1. C in Fd-3m, interstitial Mo, neutral: DFT (r2SCAN) minimum molybdenum–carbon separation r$_{min}$ 1.74 Å, radial force constant of the shortest Mo–C pair 43.9 eV/Å², 2nd to 4th shortest Mo–C interatomic distance 1.84 Å, Mo–C stretching force constant for the 2nd to 4th nearest C atoms 33.8 eV/Å², d(Mo–C) for the 5th nearest C atom 1.99 Å, spring constant along the line from molybdenum to the 5th closest carbon atom 19.3 eV/Å²